Within r2SCAN meta-GGA, Sr$_{2}$PdGe$_{2}$O$_{7}$ (C2/c, No. 15) is found to have a volume of 14.4 Å³/atom.